Computed values

Task: estimate the r2SCAN on HSE06 geometries result for a complex of a Mn dopant on a Ga site and a P dopant on a N site in wurtzite gallium nitride [P6₃mc, #186] (charge 0, spin 2, about C3v symmetry, nucleus: Ga with 4 N at 1.93 to 1.98 Å, 2.86 Å from the atom with the most spin, mean of 3 alike) (remark: the sign means little, as η is near 1).
Answer: quadrupole coupling eQVzz/h of ⁶⁹Ga 7.95 MHz

Q: What does HSE06 (partly with r2SCAN force constants) + T-matrix and Boltzmann transport give for an As interstitial defect in w-aluminum nitride (neutral, 1 unpaired electron, 1e20 defects/cm³) (remark: the same calculation in r2SCAN missed its lab check; leaves out scattering by the defect's spin or reorientation)?
A: The mean phonon-defect scattering rate (2 THz) is 3.8 ns⁻¹, the mean phonon-defect scattering rate (3 THz) is 140 ns⁻¹, the mean phonon-defect scattering rate (4 THz) is 300 ns⁻¹, the mean phonon-defect scattering rate (6 THz) is 160 ns⁻¹, the mean phonon-defect scattering rate (8 THz) is 180 ns⁻¹ and the mean phonon-defect scattering rate (12 THz) is 190 ns⁻¹.